DFT results

Cs3TlMo2O8 (P-3m1, No. 164) was studied in HSE06 hybrid DFT, where its computed band gap equals 5.08 eV.

Within r2SCAN meta-GGA, CaZn(AsO4)(OH) (P212121) is found to have a formation energy of -1.97 eV per atom.

Within r2SCAN+rVV10, La3GeSb (Cmcm) is found to have a volume of 32.3 Å³ per atom.

Within r2SCAN meta-GGA, cerium oxytelluride (Ce2O2Te) (I4/mmm, No. 139) is found to have an electron density of states mass of 0.78 m_e, an effective density of conduction states at 300 K of 1.7e+19 per cm³, a distance to the next conduction band of its spin of 0.22 eV, a distance to the conduction bottom of the other spin of 0.56 eV, a hole mass of 3.7 m_e and a hole density of states mass of 2.9 m_e.

C6H13Cl3CoN2 (P2_1, No. 4) was studied in r2SCAN+rVV10, where its magnetisation equals 0.14 T.

Within r2SCAN meta-GGA, Ba2MgZn3Al4 (P-4m2) is found to have a field gradient Vzz (Ba) of 4.57 ×10²¹ V/m², a field gradient's asymmetry (Ba) of 0.36, a quadrupole coupling size (Ba) of 26.1 MHz, a highest NQR line (Ba) of 13.3 MHz, a field gradient Vzz (Mg) of -0.87 ×10²¹ V/m² and a field gradient's asymmetry (Mg) of 0.00.

BaCa2MoO6 (R-3, No. 148) was studied in HSE06 hybrid DFT, where its computed least direct gap equals 4.05 eV and its computed band gap with spin-orbit coupling equals 4.00 eV.

Within r2SCAN meta-GGA, lanthanum zirconate (La2Zr2O7) (C2/m, No. 12) is found to have an electron density of states mass of 0.55 m_e, an effective density of conduction states at 300 K of 1e+19 per cm³, a distance to the next conduction band of 0.70 eV, a hole mass of 2.3 m_e, a hole density of states mass of 4.4 m_e and an effective density of valence states at 300 K of 2.3e+20 per cm³.

Within r2SCAN meta-GGA, CoPd8 (I4/mmm, No. 139) is found to have an interband ε2 (3 eV) of 10 and an interband ε2 (5 eV) of 5.1.

Mg2ZrAg3 (P4/mmm) was studied in r2SCAN meta-GGA, where its states at the Fermi level per eV per atom of its element (Zr 4d) equals 1.15 and its states at the Fermi level per eV per atom of its element (Ag 4d) equals 0.047.

Within r2SCAN+rVV10, K2TlPbBr6 (P2_1/c, No. 14) is found to have a states at the Fermi level of 0.43 per eV per atom.

Within r2SCAN meta-GGA, WFe14Ge (Cmmm) is found to have a field gradient Vzz (W) of 17.7 ×10²¹ V/m², a field gradient's asymmetry (W) of 0.33, a field gradient Vzz (Ge) of 2.31 ×10²¹ V/m², a field gradient's asymmetry (Ge) of 0.66, a quadrupole coupling size (Ge) of 10.9 MHz and a highest NQR line (Ge) of 1.76 MHz.

Within r2SCAN+rVV10, NaCaSb (P-62m, No. 189) is found to have a distance to the next valence band of 0.15 eV.

Ge(SH)2S (Imm2, No. 44) was studied in r2SCAN+rVV10 shifted to the HSE06 gap, where its refractive index at long wavelengths equals 2.13, its electronic permittivity equals 4.55, its refractive index at 589 nm equals 2.22, its birefringence at long wavelengths equals 0.059, its birefringence at 589 nm equals 0.105 and its onset of direct absorption at 1 per μm equals 2.72 eV.

Hf2TiFe3 (P4/mmm, No. 123) was studied in r2SCAN meta-GGA, where its magnetic moment equals 0.04 μB per atom.

Fr4NpF10 (I4/m, No. 87) was studied in r2SCAN+U, where its energy above hull equals 0.0 meV/atom and its density equals 5.88 g/cm³.

Mg3HfPd4 (I4/mmm, No. 139) was studied in r2SCAN meta-GGA, where its reflectance (450 nm) equals 41 %, its reflectance (550 nm) equals 49 %, its reflectance (633 nm) equals 60 % and its reflectance (650 nm) equals 61 %.

Within r2SCAN meta-GGA, Ba3Pd2Zn4 (C2/m) is found to have a width of hyperbolic range of 0.00 eV and a mean interband ε2 from 800 to 2500 nm of 29.

Within r2SCAN meta-GGA, YZr5N4 (C2/m) is found to have a computed band gap of 0.00 eV.

Within r2SCAN meta-GGA, Y2Zn5Ge (Cmcm, No. 63) is found to have a width of hyperbolic range of 0.00 eV and a mean interband ε2 from 800 to 2500 nm of 36.

Within r2SCAN meta-GGA, CaYB12 (P4/mmm, No. 123) is found to have a plasma frequency of 3.89 eV, a rms Fermi velocity of 8.78 ×10⁵ m/s, a resistivity times mean free path of 29.1 ×10⁻¹⁶ Ω m², a lowest plasma frequency of 3.31 eV, a highest plasma frequency of 4.15 eV and a resistivity times mean free path along best axis of 25.6 ×10⁻¹⁶ Ω m².

RbKNa2I4 (P2/m) was studied in r2SCAN+rVV10, where its electron effective mass equals 0.32 electron masses.

TiV2Rh (F-43m, No. 216) was studied in r2SCAN meta-GGA, where its elastic constant (C11) equals 297 GPa, its elastic constant (C12) equals 98.0 GPa and its elastic constant (C44) equals 64.7 GPa.

Mg2Pt3CuSi4 (P-4m2, No. 115) was studied in r2SCAN meta-GGA, where its volume equals 15.9 Å³ per atom.

Within r2SCAN meta-GGA, C5H4N2O4Zn (P2_1/c, No. 14) is found to have a r2SCAN gap without the coupling of 3.28 eV.

Within r2SCAN meta-GGA, RbKAs2O6 (C2/c, No. 15) is found to have an electrons per atom (filled shells, Rb 4p) of 6.0, a band centre from the valence band top (filled shells, Rb 4p) of -7.94 eV, an electrons per atom (filled shells, K 3p) of 6.0, a band centre from the valence band top (filled shells, K 3p) of -10.72 eV, an electrons per atom (filled shells, As 4s) of 0.5 and a band centre from the valence band top (filled shells, As 4s) of -8.01 eV.

PdAu2Zn8 (Imm2, No. 44) was studied in r2SCAN meta-GGA, where its electrons per atom (filled shells, Pd 4d) equals 9.6, its band centre from the Fermi level (filled shells, Pd 4d) equals -3.48 eV, its electrons per atom (filled shells, Au 5d) equals 9.8, its band centre from the Fermi level (filled shells, Au 5d) equals -5.33 eV, its electrons per atom (filled shells, Zn 3d) equals 10 and its band centre from the Fermi level (filled shells, Zn 3d) equals -7.78 eV.

Within r2SCAN meta-GGA, YScMg2Pd4 (R-3m, No. 166) is found to have a mean Bader charge (Y) of 1.70 e, a mean Bader charge (Sc) of 1.63 e, a mean Bader charge (Mg) of 1.55 e and a mean Bader charge (Pd) of -1.61 e.

perovskite-type RbNbO3 (Amm2) was studied in r2SCAN meta-GGA, where its elastic constant (C44) equals 2.9 GPa, its elastic constant (C55) equals 86.3 GPa and its elastic constant (C66) equals 97.0 GPa.

Within r2SCAN meta-GGA, CaPd4Ga8 (I4/mmm, No. 139) is found to have a width of hyperbolic range of 0.00 eV and a mean interband ε2 from 800 to 2500 nm of 43.

Within r2SCAN meta-GGA, CaAg5In7 (Imm2) is found to have a permittivity at 633 nm (ε1) of -21 and a permittivity at 633 nm (ε2) of 23.

Within r2SCAN meta-GGA, YIr2Si4 (Pnma, No. 62) is found to have an absorption of a small sphere in water (400 to 700 nm) of 9.7 μm²/μm³ and an absorption of a small sphere in water (700 to 1350 nm) of 7.0 μm²/μm³.